{"formula": "Mg2InPN4", "sg": "Pmn21", "case": "(010) surface", "xc": "DFT (r2SCAN)", "surface energy [J/m2]": 1.48}
{"formula": "Mg2HgS3", "sg": "Fdd2", "xc": "DFT (r2SCAN)", "bulk modulus B_0 [GPa]": 59}
{"formula": "tetragonal Mn3Co4Al(1 1 4)", "sg": "#139", "xc": "DFT (r2SCAN)", "ΔE_CO* (r2SCAN) [eV]": -2.02, "r²SCAN adsorption energy of C [eV]": 1.19, "r²SCAN adsorption energy difference ΔE_C − ΔE_CO [eV]": 3.21}
{"formula": "trigonal Mg4Mo2O9", "sg": "#165", "case": "NM calculation", "xc": "hybrid DFT (HSE06)", "computed energy gap [eV]": 1.46}